{"formula": "Nb-Mn-Ru compound NbMnRu₂", "sg": "#123", "xc": "r2SCAN", "average Bader volume of Nb [Å³]": 12.5, "average Bader volume of Mn [Å³]": 11.0, "average Bader volume of Ru [Å³]": 18.0}
{"formula": "YRh₂PtB (yttrium rhodium platinum boride)", "sg": "#123", "xc": "r2SCAN", "average Bader volume of Y [Å³]": 13.3, "average Bader volume of Rh [Å³]": 17.6, "average Bader volume of Pt [Å³]": 19.9, "average Bader volume of B [Å³]": 6.2}
{"formula": "Fr2InGaCl6", "sg": "Fm-3m", "xc": "r2SCAN+rVV10", "average Bader volume of Fr [Å³]": 42.5, "average Bader volume of In [Å³]": 13.7, "average Bader volume of Ga [Å³]": 19.9, "average Bader volume of Cl [Å³]": 31.6}
{"formula": "C₁₃H₁₀N₂O₃", "sg": "#2", "xc": "r2SCAN+rVV10", "average Bader volume of C [Å³]": 10.0, "average Bader volume of H [Å³]": 5.5, "average Bader volume of O [Å³]": 16.5, "average Bader volume of N [Å³]": 10.7}